First-principles data

| crystal | system | method | remark | result |
|---|---|---|---|---|
| ZrO2 in the antipolar Pbca structure with a cation-site Ti doping level of 6.25% | film constrained in plane to the (001) net of the polar phase, biaxially strained by -3%, own lowest-energy orientation, alloy modeled by one Zr30Ti2O64 SQS | r2SCAN+rVV10 | - | mean net Bader charge of Ti 2.35 e; mean net Bader charge of Zr 2.69 e; mean net Bader charge of O -1.33 e |
| tetragonal (P42/nmc) HfO2 with Ti on 6.25% of the cation sites | clamped to the polar phase's (001) plane at -2% biaxial strain, in its own lowest orientation, one quasi-random Hf30Ti2O64 cell | r2SCAN+rVV10 | the tetragonal cell is distorted, and is tetragonal only on average | mean net Bader charge of Ti 2.34 e; mean net Bader charge of Hf 2.73 e; mean net Bader charge of O -1.35 e |